Simulation summary

Mg4Rh3Ir in R-3m | DFT (PBEsol) | elastic constant C33: 253.0 GPa | elastic constant C44: 55.74 GPa | Poisson's ratio (Hill average): 0.295 | longitudinal speed of sound in a polycrystal: 5.092 km/s | transverse speed of sound in a polycrystal: 2.745 km/s | elastic Debye temperature: 372.8 K
LaFe2Si2 in I4/mmm | WC | density of states within about 0.2 eV of the Fermi level: 0.730 states/eV per atom
ordered In0.5Ga0.5N in R-3m, biaxially strained by +0.8% in the (10-10) plane | r2SCAN meta-GGA | energy relative to the unstrained cell: 1.516 meV/atom | mean in-plane stress, positive in tension: 2.909 GPa
RbBaSb in P63/mmc | HSEsol | volume: 38.9 Å³/atom